Calculated properties

## C2H6 adsorbed on hydroxylated wurtzite ZnO(0001) with 5.6 bridging OH per nm², not dissociated, surface concentration 0.92E14 cm-2
r²SCAN+rVV10 results
remark: the slab has an unscreened polarization field
shortest nonbonded distance from adsorbate H to surface Zn: 2.64 Å
largest change in C-H bond length on adsorption: 0.003 Å
largest change in C-C bond length on adsorption: 0.001 Å